{"compound": "Bi3NbO7 (1 1 0)", "space_group": "P-1, No. 2", "system": "top layer a half layer of Bi, then 2 O", "method": "r2SCAN meta-GGA", "surface energy [J/m²]": 0.39}
{"compound": "Cu2WO5", "space_group": "C2/m", "system": "(40-1) surface, ending in O (out of 5 O) over CuW0.5 (out of Cu4W2), 1.5 O (out of 5 O), 3.5 O (out of 5 O), Cu3W1.5 (out of Cu4W2), 4 O (out of 5 O) and 5 O", "method": "r2SCAN meta-GGA", "surface energy [J/m²]": 0.62}
{"compound": "TiSn2O6", "space_group": "P42/mnm", "system": "(101) surface, ending in half a plane of Ti over O", "method": "r2SCAN meta-GGA", "surface energy [J/m²]": 1.61}
{"compound": "CaLaRh2N2", "space_group": "P-4m2", "system": "(100) surface, ending in half a plane of CaLaN over Rh2N", "method": "r2SCAN meta-GGA", "surface energy [J/m²]": 1.57}
{"compound": "La2MgIn8 (0 0 1)", "space_group": "P4/mmm, No. 123", "system": "top layer a half layer of Mg, then 2 In", "method": "r2SCAN meta-GGA", "surface energy [J/m²]": 0.79}
{"compound": "BaBi2B4O10 (0 0 1)", "space_group": "P2_1/c, No. 14", "system": "top layer O, then BO3, BiO, BaBi, O, B, 2 B, O, O, 2 O, 2 O, O, O, 2 B, B, O and BaBi2O", "method": "r2SCAN meta-GGA", "surface energy [J/m²]": 0.31}
{"compound": "normal spinel magnesium indium oxide (1 1 0)", "system": "top layer a half layer of InO2, then MgInO2", "method": "r2SCAN meta-GGA", "surface energy [J/m²]": 1.60}
{"compound": "Zr3InN (1 3 0)", "space_group": "Cmcm, No. 63", "system": "top layer In, then 3 Zr", "method": "r2SCAN meta-GGA", "surface energy [J/m²]": 1.67}
{"compound": "Zr4CO", "space_group": "P2/m", "system": "(001) surface, ending in half a plane of O over Zr", "method": "r2SCAN meta-GGA", "surface energy [J/m²]": 1.53}
{"compound": "rock-salt silver(I) chloride (3 1 1)", "system": "top layer a half layer of Cl, then Ag", "method": "r2SCAN meta-GGA", "surface energy [J/m²]": 0.28}
{"compound": "GdAl", "space_group": "Pbcm", "system": "(010) surface, ending in Gd over Al", "method": "r2SCAN meta-GGA", "surface energy [J/m²]": 1.23}
{"compound": "Pd25Ge9 (0001)", "space_group": "P-3, No. 147", "system": "top layer a half layer of Pd, then 3 Pd", "method": "r2SCAN meta-GGA", "surface energy [J/m²]": 1.45}
{"compound": "sodium aurate (1 1 0)", "space_group": "Cmcm, No. 63", "system": "top layer Na, then 2 O", "method": "r2SCAN meta-GGA", "surface energy [J/m²]": 0.24}
{"compound": "niobium tetratelluride (1 1 0)", "space_group": "P4/mcc, No. 124", "system": "top layer Te, then Te and Nb", "method": "r2SCAN+rVV10", "surface energy [J/m²]": 0.32}
{"compound": "CaRhIn (1 0 1)", "space_group": "Pnma, No. 62", "system": "top layer CaRh, then Ca", "method": "r2SCAN meta-GGA", "surface energy [J/m²]": 0.93}
{"compound": "C2H4O6P2Sn2 (0 1 0)", "space_group": "P2_1/c, No. 14", "system": "top layer O, then O and Sn", "method": "r2SCAN+rVV10", "surface energy [J/m²]": 0.66}